compound  space group  case  method  result
MgMnSn  P4/nmm  -  PBEsol  density of states within about 0.4 eV of the Fermi level 0.595 states/eV per atom; shear modulus (Hill average) 26.84 GPa; Young's modulus (Hill average) 70.15 GPa; highest zone-centre vibration of the computed cell 260.7 cm⁻¹; largest spin moment on one atom 3.126 μB; Poisson's ratio (Hill average) 0.307
FePtNi10  C2/m, #12  ε_[010] = -0.8%, uniaxial  r2SCAN  density of states within about 0.4 eV of the Fermi level 0.949 states/eV per atom; spin polarisation near the Fermi level -69.74 %; largest spin moment on one atom 3.245 μB; energy relative to the unstrained cell 0.365 meV/atom; uniaxial stress, positive in tension -1.341 GPa
Pd3O8  R-3, #148  -  LDA  density of states within about 0.4 eV of the Fermi level 0.524 states/eV per atom
V5Zn  Cmmm, #65  -  OFR2  density of states within about 0.4 eV of the Fermi level 1.112 states/eV per atom
BaSrAg4Ge2Si2  Amm2  -  PBEsol  density of states within about 0.4 eV of the Fermi level 0.347 states/eV per atom; shear modulus (Hill average) 40.66 GPa; Young's modulus (Hill average) 103.5 GPa; highest zone-centre vibration of the computed cell 315.4 cm⁻¹; energy of mixing from SrAg2GeSi and BaAg2GeSi in the I4mm structure 3.615 meV/atom; Poisson's ratio (Hill average) 0.272
YbCo2Ge2  I4/mmm, #139  -  HSE06  density of states within about 0.4 eV of the Fermi level 0.292 states/eV per atom
AgSbSn  Pmc2_1, #26  -  PBEsol  density of states within about 0.4 eV of the Fermi level 0.393 states/eV per atom; highest zone-centre vibration of the computed cell 122.1 cm⁻¹; Drude plasma energy (mean over directions) 6.530 eV; resistivity times mean free path, ρλ (mean over directions) 12.23 10⁻¹⁶ Ω m²
Pb6S5  C2/m, #12  +2% (001) biaxial strain, out-of-plane dimension fixed  revTPSS  density of states within about 0.4 eV of the Fermi level 0.185 states/eV per atom
cherepanovite (RhAs)  -  -  vdW-DF3-opt2  density of states within about 0.4 eV of the Fermi level 0.493 states/eV per atom
Sc4P3S  Pm-3m, #221  -  LAK  density of states within about 0.4 eV of the Fermi level 0.220 states/eV per atom
Nb2Ir3Pt3  Fmmm, #69  -  HISS  density of states within about 0.4 eV of the Fermi level 0.361 states/eV per atom; highest zone-centre vibration of the computed cell 207.2 cm⁻¹; energy of mixing from NbIr3 and NbPt3 in the Pm-3m structure 5.975 meV/atom
Ti3Se2S4  C2/m, #12  -  rVV10  density of states within about 0.4 eV of the Fermi level 0.319 states/eV per atom; shear modulus (Hill average) 25.15 GPa; Young's modulus (Hill average) 62.29 GPa; highest zone-centre vibration of the computed cell 336.8 cm⁻¹; energy of mixing from TiSe2 and TiS2 in the P-3m1 structure 2.202 meV/atom; Poisson's ratio (Hill average) 0.238
Y3Ru2In  P4/mmm  -  HISS  density of states within about 0.4 eV of the Fermi level 0.379 states/eV per atom
Pd9Al2Cd  P-3m1, #164  -  WC  density of states within about 0.4 eV of the Fermi level 0.819 states/eV per atom
MgNi2AuN  P4/mmm, #123  -  WC  density of states within about 0.4 eV of the Fermi level 0.666 states/eV per atom
4Hb-TaS2  -  biaxially strained by +0.5% in the (0001) plane  rVV10  density of states within about 0.4 eV of the Fermi level 0.556 states/eV per atom; energy relative to the unstrained cell 0.687 meV/atom; mean in-plane stress, positive in tension 1.096 GPa